DFT results

compound & space group & case & theory & remark & result \\
\hline
orthorhombic Ba$_3$Ga$_2$Si$_2$ & Immm & neutral interstitial Ar atom, supercell size: 35 atoms & HSE06 & - & DOS within ~0.4 eV of E$_F$ 0.296 states/eV per atom \\
In4N2AsSb & Pmm2 & Te substituting for As, 1 in 4 & rMS-RPBEl & - & DOS within ~0.4 eV of E$_F$ 0.239 states/eV per atom \\
Zr3CuAl3Si2 & P31m & In substituting for Al, 1 in 9 & N12 & - & DOS within ~0.4 eV of E$_F$ 0.423 states/eV per atom \\
monoclinic Hf$_3$Cr$_2$Mn$_7$ & C2/m & neutral Hf monovacancy (16-fold site), supercell size: 36 atoms & BEEF-vdW & - & DOS within ~0.4 eV of E$_F$ 1.283 states/eV per atom; near-E$_F$ spin polarization 7.15 %; total spin moment m$_s$ of the cell 6.479 μ_B; largest local spin magnetic moment μ$_{spin}$ 0.779 μ_B \\
trigonal Mn$_6$CN$_2$ & P-31m & P atom occupying a N lattice site, site fraction 1/6 & PBEsol & - & DOS within ~0.4 eV of E$_F$ 0.880 states/eV per atom; near-E$_F$ spin polarization 16.32 %; total spin moment m$_s$ of the cell 32.51 μ_B; largest local spin magnetic moment μ$_{spin}$ 1.844 μ_B \\
tetragonal Nb$_5$O$_2$ & I4/mmm & - & r²SCAN+D3(BJ) & - & DOS within ~0.4 eV of E$_F$ 0.561 states/eV per atom \\
orthorhombic ordered ScTe$_{0.25}$Se$_{0.75}$ & Pmmm & neutral Se antisite on the Te site, supercell size: 32 atoms & HSE06 & - & DOS within ~0.4 eV of E$_F$ 0.509 states/eV per atom \\
tetragonal Zr$_3$Sb$_4$ & I4/mmm & Hf atom occupying a Zr lattice site (14-fold site), site fraction 1/15 & LDA & - & DOS within ~0.4 eV of E$_F$ 0.556 states/eV per atom \\
trigonal dizirconium carbide & P-3m1 & - & HSE06 & - & DOS within ~0.4 eV of E$_F$ 0.513 states/eV per atom \\
trigonal ordered Ta$_{1.5}$Nb$_{1.5}$WC$_2$ & P3m1 & Pb atom occupying a Ta lattice site (site 2 of 3), site fraction 1/12 & r²SCAN & - & DOS within ~0.4 eV of E$_F$ 0.353 states/eV per atom \\
monoclinic Zr$_2$Ru$_3$NiSiGe$_2$ & Pm & - & r²SCAN & - & DOS within ~0.4 eV of E$_F$ 0.597 states/eV per atom; Hill-averaged shear modulus G$_H$ 59.32 GPa; E$_{Hill}$ 160.7 GPa; VRH Poisson's ratio 0.355; longitudinal wave speed c$_L$ in a polycrystal 5.533 km/s; v$_t$ (polycrystal) 2.626 km/s \\
orthorhombic Hf$_2$Ti$_2$Al$_3$ & Cmmm & - & PBEsol & - & DOS within ~0.4 eV of E$_F$ 0.603 states/eV per atom \\
tetragonal CaMgAg$_5$ & I-4m2 & - & HSE12s & - & DOS within ~0.4 eV of E$_F$ 0.327 states/eV per atom \\
1T-platinum diselenide & P-3m1 & Zr atom occupying a Pt lattice site, site fraction 1/9 & HSE06 & - & DOS within ~0.4 eV of E$_F$ 0.125 states/eV per atom \\
hexagonal Ti$_6$Ga$_2$P & P-62m & Al atom occupying a Ga lattice site, site fraction 1/6 & PBEsol & - & DOS within ~0.4 eV of E$_F$ 0.976 states/eV per atom \\
trigonal Au$_4$AgCu$_2$Sn$_5$ & P3m1 & neutral Sn monovacancy (site 4 of 5), supercell size: 36 atoms & HSE06 & doubtful & DOS within ~0.4 eV of E$_F$ 0.312 states/eV per atom \\
tetragonal Sc$_3$CoIn$_2$ & P4/mmm & neutral In antisite on the Co site, supercell size: 24 atoms & PBEsol & - & DOS within ~0.4 eV of E$_F$ 0.729 states/eV per atom; near-E$_F$ spin polarization -5.40 %; total spin moment m$_s$ of the cell 0.194 μ_B; largest local spin magnetic moment μ$_{spin}$ 0.765 μ_B \\
orthorhombic Ti$_2$Si$_3$ & Fmmm & neutral Si monovacancy (site 1 of 2), supercell size: 30 atoms & PBEsol & - & DOS within ~0.4 eV of E$_F$ 0.506 states/eV per atom \\
orthorhombic nickel monosilicide & Pmmn & - & LDA & - & DOS within ~0.4 eV of E$_F$ 0.268 states/eV per atom \\
rhombohedral WPd$_4$ & R-3m & Ag atom occupying a Pd lattice site (next to 12 Pd), site fraction 1/28 & BEEF-vdW & - & DOS within ~0.4 eV of E$_F$ 1.062 states/eV per atom \\
trigonal CoCuIn$_3$ & P3m1 & - & PBEsol & - & DOS within ~0.4 eV of E$_F$ 0.431 states/eV per atom \\
tetragonal ScZrBi & I4/mmm & Nb atom occupying a Zr lattice site, site fraction 1/10 & BEEF-vdW & - & DOS within ~0.4 eV of E$_F$ 0.971 states/eV per atom \\
GdNiO3 & R-3c & Ti substituting for Gd, 1 in 8 & HSE06 & doubtful & DOS within ~0.4 eV of E$_F$ 0.084 states/eV per atom \\
monoclinic ordered In$_{0.6}$Ga$_{0.4}$Te & C2/m & Fe atom occupying a Ga lattice site, site fraction 1/6 & PBEsol & - & DOS within ~0.4 eV of E$_F$ 0.444 states/eV per atom; near-E$_F$ spin polarization -14.90 %; total spin moment m$_s$ of the cell 2.282 μ_B; largest local spin magnetic moment μ$_{spin}$ 2.404 μ_B \\